Calculated properties

Q: What does r²SCAN+rVV10 give for SiH4 on the bare nickel (100) surface (coverage 1.04 per nm², reacted: split into SiH (on Ni) and 3 × H (on Ni), 3 Si-H bonds opened)?
A: The ΔE_c,nl on adsorption (nonlocal dispersion term) is -0.31 eV.